Calculated properties

KBaHI2 [P4/nmm] by r²SCAN+rVV10 -> effective mass of electrons 0.64 m_0